Computed values

With GGA-PBEsol, we obtain for Li₂CoSnS₄ (Fmm2, no. 42) (remark: doubtful: the gap is so narrow that the bands may be inverted) an electron band mass of 1.28 mₑ.